DFT results

tetragonal Co₂Ni₃Cu₃ (P4mm), (110) in-plane biaxial strain of +1% by SevenNet-0 (machine-learned potential) => energy relative to the unstrained cell 0.987 meV/atom, mean in-plane stress, positive in tension 1.386 GPa